With rev-vdW-DF2, we obtain for the band of the bend of OH bonded to two Al (the lower in wavenumber of 2 such; 2 modes per cell) at the reacting site before the step O-H* + Hf(OMe)4 → O-Hf(OMe)3* + MeOH on hydroxylated α-Al2O3(0001), with 15.3 bridging OH per nm² (1.4 nm² cell) (remark: not checked against measurements; less sure, as it couples to atoms that were held) an integrated IR absorption intensity per cell, polarised along the surface normal of 3.4 km/mol.

With rev-vdW-DF2, we obtain for Br substituting for one Co atom at a depth of 3.8 Å in Si-terminated CoSi2(111) (remark: this method missed its lab check on pure metals; the thin clean slab is slightly more stable with its upper planes slid) a substitutional defect formation energy E_f (Br source: gaseous HBr − ½ H2, Co sink: ferromagnetic solid Co) of 3.91 eV.

With transition-state theory on r2SCAN+rVV10, we obtain for tetrakis(dimethylamido)hafnium adsorbed on a full inhibitor layer of aniline (bound by aniline → C6H6N* + H*; 4.5 per nm²) on clean C54-TiSi2(001) surface (simulation cell cross-section 1.57 nm²) (remark: not checked against measurements; the slab has a lower form; with estimated vibrations) a log10 of the rate coefficient for molecular desorption in s⁻¹ at 150 °C of 12.7.

Calculations on an O atom (bonded to 2 In, 1 Ga and 1 Zn; to 1 In, 1 Ga and 1 Zn without the defect; 2.54 Å from the defect) at interstitial H (charge -1; as H on metal; nearest metals Zn at 1.6 Å, Zn at 1.7 Å, In at 3.2 Å, In at 3.2 Å and Ga at 3.3 Å) in InGaZnO4 (amorphous) with LAK on r2SCAN geometries (remark: such values missed their lab check; a learned potential made the glass; usually not the lowest form at this charge) yield a nuclear quadrupole coupling constant C_Q of ¹⁷O of -2.21 MHz.

Calculations on the Al(CH3CH(CH2)CH3)3F surface species on the Al-terminated (110) facet of Al3Ti with RPBE//rev-vdW-DF2 (remark: the same calculation in rev-vdW-DF2 missed its lab check) yield a ΔE_form (ref. Al(s), CH4(g), HF(g), H2(g)) of 8.33 eV.

With DD-r2SCAN, we obtain for the O vacancy (V_O) in monoclinic ZrO2 (O site in a shell of 4 Zr, mean radius 2.21 Å, charge states 0 and -1 with net moments of 0 μB and 1 μB respectively) (remark: the host also self-traps holes; such values missed their lab check) an emission FWHM at 0 K for hole capture in charge state -1 of 0.49 eV.

Calculations on the gas-phase protolysis TiCl4 + CH3CH(CH3)OH → Ti(CH3CH(CH3)O)Cl3 + HCl with PW6B95-D3(BJ)//ωB97X-D3(BJ) (remark: the same calculation in ωB97M-V missed its lab check on transition metals' reaction enthalpies) yield a heat of reaction ΔH at 298 K of -24.2 kJ mol⁻¹.

Calculations on the etch step (*Si)SiF3 + F2(g) → *SiF + SiF4(g) (F2 breaking the last Si-Si back bond; once the site has reacted with 2 F2; Ge in place of one of the site's Si neighbours) on Si(100)-(2×1), with one F on each dimer atom (1.18 nm² cell) with r2SCAN+rVV10 yield a zero-point correction to ΔEr, non-interacting reactants to non-interacting products of 0.06 eV.